A Mg atom (in C5H5MgO3; bonded to C, and to 3 O of the surface) of the adsorbed product of the step O-Mg(C5H5)* + O3 → O-Mg(C5H5O3)* (earlier: MgCp2 binds at O-H and loses Cp as CpH) on hydroxylated (111) surface of MgO with a bridging OH coverage of 13.1 nm⁻² (coverage = 1.09/nm2) was studied in r²SCAN+rVV10 (remark: the product may have lower forms), where its bond length Mg-C equals 2.19 Å, its shortest bond length Mg-O (to the surface) equals 1.87 Å, its longest bond length Mg-O (to the surface) equals 2.06 Å and its height above the adsorbate-free surface's top heavy atom equals 1.2 Å.